First-principles data

We ran HSE06 on SnZnNa₂Se₃S (#8) (remark: doubtful: it includes the strain energy of another functional's geometry) and found that its energy of mixing from Na2ZnSnS4 and Na2ZnSnSe4 in the I-42m structure is 2.482 meV/atom.